First-principles data

At the TM level, Y substituting for Sr (next to 10 Ca and 2 Sr) in orthorhombic Sr3Ca5 (Cmmm) (Y doping level: 16.7%) shows a density of states within about 0.4 eV of the Fermi energy of 1.334 states/eV per atom. At the PET-OMAD-S (machine-learned potential) level, monoclinic Ga3Al2BAs6 (Cm) shows a ΔE_f of -0.21 eV per atom.